First-principles data

According to r2SCAN+rVV10, near-interface regular In–O bond, a-Al2O3 on a-InGaZn4O7 (2.0 Å into the amorphous InGaZn4O7 from interface 2, total charge 0, reaction: In-O + H2O → In-OH + H-O) (remark: one path at one site in one model; not checked against measurements) has a reaction energy (final less initial state) of 0.20 eV. At the hybrid DFT (HSE06) level, a near-interface Si dangling bond with three C neighbours in SiO2 on the polar 4H-SiC surfaces (0.8 Å into the 4H-SiC from interface 1, the Si face, (0001), of 4H-SiC against SiO2, total charge 0, reaction: Si• + NH3 → Si-NH2 + H) (remark: one path at one site in one model; an end point may not be fully relaxed; the path dips below its start; not checked against measurements) shows a reaction energy (final less initial state) of 1.81 eV.